Simulation summary

Crystal & Space group & System & Method & Remark & Activation energy of diffusion at a fixed vacancy concentration [eV] \\
\hline
TaN & P-62m & Si migration by the vacancy mechanism, on Ta's site, paired with a vacancy of Ta & r2SCAN meta-GGA & this method missed its lab check; may not be converged with the cell's size & 4.22 \\
cubic IrAl & #221 & Ge diffusion via vacancies, on the Ir sublattice, in a pair with one Ir vacancy & optB86b-vdW on r2SCAN geometries & the same calculation in r2SCAN missed its lab check; an upper bound & 4.17 \\
orthorhombic MoN & #62 & Nb diffusion via vacancies, on the Mo site, paired with a V_Mo, axes b < c < a & r2SCAN meta-GGA & this method missed its lab check; the perfect host can distort, which makes this less sure & 2.65 \\
hexagonal NbSi$_2$ & #180 & Ni diffusion via vacancies, on the Si sublattice, in a pair with one Si vacancy & PBEsol on r2SCAN geometries & the same calculation in r2SCAN missed its lab check & 0.85 \\
tetragonal NbAl$_3$ & #139 & Os diffusion via vacancies, on the Al sublattice, in a pair with one Al vacancy & optB86b-vdW on r2SCAN geometries & the same calculation in r2SCAN missed its lab check & 1.09 \\
cubic PtAl$_2$ & #225 & Zn diffusion via vacancies, on the Al sublattice, in a pair with one Al vacancy & r2SCAN meta-GGA & this method missed its lab check & 0.99 \\
V2N & P-31m & Pt migration by the vacancy mechanism, on V's site, paired with a vacancy of V & RPBE on r2SCAN geometries & the same calculation in r2SCAN missed its lab check & 2.04 \\
orthorhombic IrSi & #62 & Au diffusion via vacancies, Ir sublattice, paired with V_Ir, lattice parameters b < a < c & PBEsol on r2SCAN geometries & the same calculation in r2SCAN missed its lab check; an upper bound & 3.16 \\
cubic RuSi & #221 & Co diffusion via vacancies, on the Ru sublattice, in a pair with one Ru vacancy & r2SCAN meta-GGA & this method missed its lab check; an upper bound & 3.70 \\
hexagonal ZrB$_2$ & #191 & Fe diffusion via vacancies, on the Zr sublattice, in a pair with one Zr vacancy & optB86b-vdW on r2SCAN geometries & the same calculation in r2SCAN missed its lab check; may not be converged with the cell's size & 4.59 \\
hexagonal Ti$_2$AlN & #194 & Na diffusion via vacancies, on the Al sublattice, in a pair with one Al vacancy & PBEsol on r2SCAN geometries & the same calculation in r2SCAN missed its lab check & 0.76 \\
hexagonal MoP & #187 & Fe diffusion via vacancies, on the P sublattice, in a pair with one P vacancy & r2SCAN meta-GGA & this method missed its lab check; an upper bound & 1.85 \\
MoC & P-6m2 & Ga migration by the vacancy mechanism, on C's site, paired with a vacancy of C & PBEsol on r2SCAN geometries & the same calculation in r2SCAN missed its lab check & 1.91 \\
cubic OsAl & #221 & Ni diffusion via vacancies, on the Os sublattice, in a pair with one Os vacancy & RPBE on r2SCAN geometries & the same calculation in r2SCAN missed its lab check; an upper bound & 2.71 \\
cubic ScAl & #221 & K diffusion via vacancies, on the Sc sublattice, in a pair with one Sc vacancy & optB86b-vdW on r2SCAN geometries & the same calculation in r2SCAN missed its lab check; the whole cell distorts, so it may depend on the cell's size; may not be converged with the cell's size; an upper bound & 1.65 \\
Ru2Al3 & I4/mmm & Si migration by the vacancy mechanism, on Al's site, paired with a vacancy of Al & r2SCAN meta-GGA & this method missed its lab check & 1.17 \\
Mo3Al & Pm-3n & Y migration by the vacancy mechanism, on Mo's site, paired with a vacancy of Mo & r2SCAN meta-GGA & this method missed its lab check & 2.95 \\
RuTi & Pm-3m & Be migration by the vacancy mechanism, on Ru's site, paired with a vacancy of Ru & PBEsol on r2SCAN geometries & the same calculation in r2SCAN missed its lab check; a structure wasn't relaxed in its final electronic state; an upper bound & 3.91 \\
cubic NbC & #225 & Mn diffusion via vacancies, on the Nb sublattice, in a pair with one Nb vacancy & PBEsol on r2SCAN geometries & the same calculation in r2SCAN missed its lab check; the ideal crystal is unstable in this method & 4.34 \\
orthorhombic Mo$_2$C & #60 & Rh diffusion via vacancies, on the Mo site, paired with a V_Mo, axes a < c < b & optB86b-vdW on r2SCAN geometries & the same calculation in r2SCAN missed its lab check & 2.37 \\
hexagonal V$_2$AlC & #194 & Au diffusion via vacancies, on the Al sublattice, in a pair with one Al vacancy & optB86b-vdW on r2SCAN geometries & the same calculation in r2SCAN missed its lab check & 0.71 \\
Al3Sc & Pm-3m & Re migration by the vacancy mechanism, on Al's site, paired with a vacancy of Al & optB86b-vdW on r2SCAN geometries & the same calculation in r2SCAN missed its lab check & 2.25 \\
cubic HfN & #225 & Fe diffusion via vacancies, on the Hf sublattice, in a pair with one Hf vacancy & PBEsol on r2SCAN geometries & the same calculation in r2SCAN missed its lab check & 3.12 \\
cubic RhAl & #221 & Li diffusion via vacancies, on the Rh sublattice, in a pair with one Rh vacancy & r2SCAN meta-GGA & this method missed its lab check; an upper bound & 3.51 \\